Simulation summary

As$_4$Ga$_4$SZn in R3m, substitutional vanadium on the Zn site | r2SCAN with HSE06 band edges | ZPL of the conduction-band-to-defect transition (initial charge state +1) 1.05 eV | relaxation energy E$_{rel}$ (electron capture, initial charge +1) 0.28 eV | ⟨ħω⟩ (e⁻ capture, initial q = +1) 28 meV | Huang–Rhys factor S (lower bound, electron capture, q = +1) 10.2 | classical CC-diagram barrier to nonradiative electron trapping by a defect of charge +1 0.51 eV | emission maximum assuming radiative electron capture by a center of charge +1 0.76 eV
6H-SiC in P63mc, C vacancy, site 2b at 1/3 2/3 0.04 | r2SCAN with HSE06 band edges | ZPL energy for hole capture by the +1 charge state 1.69 eV | d$_{FC}$ (hole capture, initial charge state +1) 0.62 eV | mean phonon energy ħω for hole capture at q = +1 61 meV | Huang–Rhys factor S (lower bound, hole capture, q = +1) 10.3 | classical barrier ΔE$_b$ for non-radiative hole capture in the +1 charge state 0.46 eV | PL band maximum ħω_max for radiative capture of a VBM hole in charge state +1 1.06 eV